| Crystal | Symmetry | System | Functional | Remark | Electron affinity (EA) [eV] |
|---|---|---|---|---|---|
| In2TeSe | - | sheet | hybrid DFT (HSE06) | doubtful | 3.8 |
| Bi$_3$SbSeTe$_5$ | No. 6 | nanosheet, 2-layer-thick film | PBE+D3(BJ) | doubtful | 4.4 |
| InGa4P5 | Cm | (010) surface, 3.9 Å film | DFT (PBEsol) | - | 3.8 |
| ZrNCl | - | Br substituting for Cl in a sheet, 1 in 8 | DFT (PBE) | doubtful | 4.9 |